formula  symmetry  theory  mean electron mass [m_e]
Zr₂SiGeO₈  Pmmm  DFT-r2SCAN  0.43
ScZnInO₄  R3m  DFT-PBEsol  0.25
Ge3STe2  Cm  AM05  0.18
LaGe₂TaO₈  I-4m2  DFT-PBEsol  0.43
HfGeO₄ (hafnium germanate)  Pc  mBJ  0.66
HfZrTi2N4O2  P1  DFT-PBEsol  1.41
CsRbPb₂Sn₂O₇  P3  DFT-PBEsol  0.92
Al5PAs3Sb  R3m  DFT-PBE  0.33